Calculated properties

compound & system & functional & remark & zero-point energy correction to the forward activation energy, with hydrogen [eV] & ZPE correction to E$_{a}$,fwd with D in place of H [eV] & zero-point energy correction to the reverse barrier for hydrogen [eV] & ZPVE correction to the reverse reaction barrier with D [eV] & ZPE(final state) − ZPE(initial state), H isotope [eV] & ΔZPE of reaction for D [eV] \\
\hline
dangling bond of C3≡Si• type near the SiO$_{2}$ interface with both polar faces of 4H-SiC (model 3) & 0.6 Å into the 4H-SiC from interface 1, the Si face, (0001), of 4H-SiC against SiO2, total charge 0, reaction: Si• + NH3 → Si-NH2 + H & r2SCAN meta-GGA & one path at one site in one model; the bonds that change differ from those named; the released atom ends up bonded, not free; only H's modes are counted; not checked against measurements & -0.201 & -0.142 & -0.098 & -0.069 & -0.103 & -0.073 \\
a Si dangling bond (backed by three O) near the interface of SiO2 on Si(001) & 3.1 Å into the amorphous SiO2 from interface 1, total charge 0, reaction: Si-Cl + H2O → Si-OH + HCl & r2SCAN meta-GGA & one path at one site in one model; the top is that of the reactants' approach, before the bond breaks; the reactants have a lower arrangement; the products have a lower arrangement; only H's modes are counted, with one too many at the saddle; not checked against measurements & 0.006 & 0.004 & 0.115 & 0.081 & -0.109 & -0.077 \\